Computed values

Calculations on FeNi2Zn (Pmma) with r²SCAN yield a formation enthalpy of -0.13 eV per atom.
Calculations on Hf5 O24 Sn7 (P2, #3) with r2SCAN+rVV10 yield a formation enthalpy of -2.72 eV per atom.
With r²SCAN, we obtain for Mg1 N4 Sc4 (I4/m, #87) a formation enthalpy of -1.79 eV per atom.
With HSE06+D3, we obtain for As1 K7 S2 (Imma, #74) a formation enthalpy of -0.86 eV per atom.
Calculations on In1 Li1 S3 Se7 Zn8 (P2/m, #10) with r2SCAN+rVV10 yield a formation enthalpy of -0.87 eV per atom.
Calculations on SnCl4 (P21/c) with r2SCAN+rVV10 yield a formation enthalpy of -1.18 eV per atom.
With r²SCAN, we obtain for Na2Mo7N12 (Cm) a formation enthalpy of -0.41 eV per atom.
Calculations on Al1 As4 Cs4 Nb1 (I222, #23) with r2SCAN+rVV10 yield a formation enthalpy of -0.72 eV per atom.
With r²SCAN, we obtain for rhombohedral bismuth ferrite a formation enthalpy of -1.48 eV per atom.
With r2SCAN+U, we obtain for Ba4 F2 Fe3 Ga1 La2 O12 (Pmma, #51) a formation enthalpy of -2.90 eV per atom.
With LDA, we obtain for YSi2 (P6/mmm) a formation enthalpy of -0.62 eV per atom.
Calculations on Pt4 Ta1 Zn3 (P4/mmm, #123) with r²SCAN yield a formation enthalpy of -0.65 eV per atom.
With rev-vdW-DF2, we obtain for Cs3 Cu1 Li2 S2 Se1 (Pmmn, #59) a formation enthalpy of -1.08 eV per atom.
With r²SCAN, we obtain for Ba1 Ge1 La1 Pd4 Si3 (P4/mbm, #127) a formation enthalpy of -0.81 eV per atom.
With r²SCAN, we obtain for As5 In3 O12 (I-43m, #217) a formation enthalpy of -1.47 eV per atom.
With r2SCAN+rVV10, we obtain for As3 La3 N2 Zn3 (P21/m, #11) a formation enthalpy of -1.07 eV per atom.